Computed values

We ran r²SCAN-D4//ωB97X-D3(BJ) on gaseous RuF(OH) (name: fluoro(hydroxo)ruthenium) (remark: not checked against measurements; an electronic state is unsure) and found that its adiabatic EA is 1.66 eV and its anion VDE is 1.77 eV. We ran ωB97M-V//ωB97X-D3(BJ) on gaseous CrO(NH2)2 (name: diamidooxochromium) (remark: not checked against measurements) and found that its adiabatic EA is 1.40 eV. We ran PBE0-D3(BJ)//ωB97X-D3(BJ) on gaseous C2H5Br (name: bromoethane) (remark: not checked against measurements) and found that its EA_ad (anion is a loosely bound fragment complex) is 0.52 eV and its VDE of the anion (dissociated into weakly bound fragments) is 3.44 eV. We ran CCSD(T)//ωB97X-D3(BJ) on gaseous CF3OH (name: trifluoromethanol) (remark: not checked against measurements) and found that its EA_ad (anion is a loosely bound fragment complex) is 0.64 eV and its VDE of the anion (dissociated into weakly bound fragments) is 2.90 eV. We ran CCSD(T)//ωB97X-D3(BJ) on gaseous GaS (name: gallium monosulfide) and found that its adiabatic EA is 2.76 eV. We ran B2GP-PLYP-D3(BJ)//ωB97X-D3(BJ) on gaseous ZnMe(NMe2) (name: (dimethylamido)(methyl)zinc) (remark: not checked against measurements; the ion is at best metastable) and found that its adiabatic EA is -0.33 eV and its anion VDE is 0.56 eV. When gaseous HfF(NH3) (name: amminefluorohafnium) is calculated with PBE0-D3(BJ)//ωB97X-D3(BJ) (remark: not checked against measurements; a ground state's spin is unsure; more diffuse functions might bind the anion more), the adiabatic EA is 0.21 eV and the anion VDE is 0.22 eV. When gaseous SeHMe (name: hydrido(methyl)selenium) is calculated with B2GP-PLYP-D3(BJ)//ωB97X-D3(BJ) (remark: not checked against measurements; the ion is at best metastable), the EA_ad (anion is a loosely bound fragment complex) is -0.48 eV. When gaseous SiMe2Cl2 (name: dichlorodimethylsilane) is calculated with B2GP-PLYP-D3(BJ)//ωB97X-D3(BJ) (remark: the ion is at best metastable), the adiabatic EA is -0.18 eV. When gaseous MoOBr (name: bromooxomolybdenum) is calculated with ωB97M-V//ωB97X-D3(BJ) (remark: not checked against measurements; a ground state's spin is unsure), the adiabatic EA is 1.56 eV and the anion VDE is 1.59 eV. We ran CCSD(T)//ωB97X-D3(BJ) on gaseous ZnMe(OH) (name: hydroxo(methyl)zinc) (remark: not checked against measurements; more diffuse functions might bind the anion more; the ion is at best metastable) and found that its adiabatic EA is -0.17 eV and its anion VDE is 0.16 eV. We ran ωB97M-V//ωB97X-D3(BJ) on gaseous (CH3)2NCH2CH2 (remark: not checked against measurements) and found that its adiabatic EA is 0.22 eV. We ran CCSD(T)//ωB97X-D3(BJ) on gaseous B(SMe)3 (name: tris(methanethiolato)borane) (remark: not checked against measurements; the ion is at best metastable) and found that its adiabatic EA is -0.28 eV and its anion VDE is 0.83 eV. When gaseous Ti(NH2)3 (name: triamidotitanium) is calculated with ωB97M-V//ωB97X-D3(BJ) (remark: not checked against measurements; a ground state's spin is unsure; spin-contaminated; more diffuse functions might bind the anion more; the ion is at best metastable), the adiabatic EA is -0.14 eV and the anion VDE is 0.18 eV. We ran ωB97M-V//ωB97X-D3(BJ) on gaseous InMe(NH2) (name: amido(methyl)indium) (remark: not checked against measurements; a structure keeps a stray imaginary mode) and found that its adiabatic EA is 1.48 eV and its anion VDE is 1.71 eV. We ran r²SCAN-D4//ωB97X-D3(BJ) on gaseous BH (name: boron monohydride) (remark: not checked against measurements; more diffuse functions might bind the anion more) and found that its adiabatic EA is 0.53 eV and its anion VDE is 0.51 eV. When gaseous NbMe2 (name: dimethylniobium) is calculated with CCSD(T)//ωB97X-D3(BJ) (remark: not checked against measurements; a ground state's spin is unsure), the adiabatic EA is 0.66 eV and the anion VDE is 0.81 eV. We ran r²SCAN-D4//ωB97X-D3(BJ) on gaseous BFCl2 (name: dichlorofluoroborane) (remark: not checked against measurements) and found that its adiabatic EA is 0.34 eV and its anion VDE is 1.83 eV. We ran CCSD(T)//ωB97X-D3(BJ) on gaseous NbF2Cl (name: chlorodifluoroniobium) (remark: not checked against measurements; a ground state's spin is unsure) and found that its adiabatic EA is 1.29 eV and its anion VDE is 1.83 eV. We ran ωB97M-V//ωB97X-D3(BJ) on gaseous TiCl2I (name: dichloroiodotitanium) (remark: not checked against measurements) and found that its adiabatic EA is 2.43 eV. When gaseous Zr(iPr)(OMe)3 (name: isopropyltrimethoxozirconium) is calculated with r²SCAN-D4//ωB97X-D3(BJ) (remark: not checked against measurements; the ion is at best metastable), the adiabatic EA is -0.27 eV and the anion VDE is 0.72 eV. When gaseous PhCOOH (name: benzoic acid) is calculated with PBE0-D3(BJ)//ωB97X-D3(BJ) (remark: this method's mean absolute error is over its lab check's limit), the adiabatic EA is 0.27 eV. We ran r²SCAN-D4//ωB97X-D3(BJ) on gaseous SnH3Et (name: ethyltrihydridotin) (remark: not checked against measurements; the ion is at best metastable) and found that its adiabatic EA is -0.38 eV and its anion VDE is 0.98 eV. We ran PBE0-D3(BJ)//ωB97X-D3(BJ) on gaseous Ga(OSiH3) (name: (siloxo)gallium) (remark: not checked against measurements; more diffuse functions might bind the anion more; the ion is at best metastable) and found that its adiabatic EA is 0.07 eV and its anion VDE is 0.24 eV. When gaseous Fe(CO)2(PH3) (name: dicarbonyl(phosphine)iron) is calculated with ωB97M-V//ωB97X-D3(BJ) (remark: not checked against measurements; a ground state's spin is unsure), the adiabatic EA is 0.76 eV. We ran ωB97M-V//ωB97X-D3(BJ) on gaseous CH2FCH=CH2 (name: 3-fluoropropene) (remark: not checked against measurements; the ion is at best metastable) and found that its EA_ad (anion is a loosely bound fragment complex) is -0.24 eV and its VDE of the anion (dissociated into weakly bound fragments) is 3.31 eV. We ran r²SCAN-D4//ωB97X-D3(BJ) on gaseous CHCl3 (name: trichloromethane) (remark: not checked against measurements) and found that its EA_ad (anion is a loosely bound fragment complex) is 1.22 eV and its VDE of the anion (dissociated into weakly bound fragments) is 3.63 eV. When gaseous SiHEt (name: ethylhydridosilicon) is calculated with PBE0-D3(BJ)//ωB97X-D3(BJ) (remark: this method's mean absolute error is over its lab check's limit), the adiabatic EA is 0.88 eV. When gaseous SFCl (name: chlorofluorosulfur) is calculated with r²SCAN-D4//ωB97X-D3(BJ) (remark: this method's mean absolute error is over its lab check's limit), the adiabatic EA is 2.00 eV. We ran ωB97M-V//ωB97X-D3(BJ) on gaseous Se(tBu) (name: (tert-butyl)selenium) (remark: not checked against measurements) and found that its adiabatic EA is 1.85 eV. When gaseous SiF3 (name: silicon trifluoride) is calculated with PBE0-D3(BJ)//ωB97X-D3(BJ) (remark: this method's mean absolute error is over its lab check's limit), the adiabatic EA is 2.29 eV. We ran ωB97M-V//ωB97X-D3(BJ) on gaseous GaMe2(OMe) (name: methoxodimethylgallium) (remark: not checked against measurements; the ion is at best metastable) and found that its adiabatic EA is -0.03 eV and its anion VDE is 0.90 eV.